{"formula": "wurtzite GaN with Be on 16.7% of the cation sites and Ge on 16.7% of the cation sites", "case": "stress-free, one quasi-random Ga32Be8Ge8N48 cell, single domain", "xc": "r2SCAN", "remark": "not checked against measurements", "piezoelectric coefficient e33 [C/m2]": 0.53, "piezoelectric coefficient e31 [C/m2]": -0.27, "piezoelectric coefficient e15 [C/m2]": -0.18, "e31,f [C/m2]": -0.39}
{"formula": "polar orthorhombic (Pca21) ZrO2 with 12.5% Ce on the cation sites, the dopants filling adjacent cation planes in turn, normal to the a axis", "case": "zero external stress, Zr28Ce4O64 periodic cell, one domain, index 1 for the long axis and 3 for the polar axis, pointing along P relative to fluorite", "xc": "HSE06", "remark": "not checked against measurements", "piezoelectric coefficient e33 [C/m2]": -1.71, "piezoelectric coefficient e31 [C/m2]": -1.98, "piezoelectric coefficient e32 [C/m2]": -1.99, "piezoelectric coefficient e15 [C/m2]": -0.28, "piezoelectric coefficient e24 [C/m2]": 0.64}
{"formula": "Ca-Si co-doped wurtzite GaN with 8.33% Ca and 8.33% Si on the cation sites", "case": "(0001)-oriented film at 0% biaxial strain, single Ga40Ca4Si4N48 special quasirandom structure, monodomain", "xc": "r2SCAN", "remark": "not checked against measurements", "piezoelectric coefficient e33 [C/m2]": 0.73, "piezoelectric coefficient e31 [C/m2]": -0.37, "piezoelectric coefficient e15 [C/m2]": -0.31, "e31,f [C/m2]": -0.59}
{"formula": "Pca21 La:HfO2 (6.25% La on the cation sublattice, 1.56% compensating V_O on the O sublattice, dopants filling adjacent (001) cation planes in sequence)", "case": "zero external stress, Hf30La2O63 periodic cell, one domain, index 1 for the long axis and 3 for the polar axis, pointing along P relative to fluorite", "xc": "PBEsol", "remark": "not checked against measurements", "piezoelectric coefficient e33 [C/m2]": -1.45, "piezoelectric coefficient e31 [C/m2]": -1.58, "piezoelectric coefficient e32 [C/m2]": -1.51, "piezoelectric coefficient e15 [C/m2]": -0.24, "piezoelectric coefficient e24 [C/m2]": 0.66}